First-principles data

PET-OMat-S (machine-learned potential) gives ScNiAl2 in Cmcm a volume of 16.0 Å^3/atom.